Calculated properties

Compound  Symmetry  Case  Theory  Substitutional energy [eV]
TiAg2Cu3Al4  Cm  Li substituting for Ag (13-fold site), 1 in 6  GGA-PBEsol  -0.2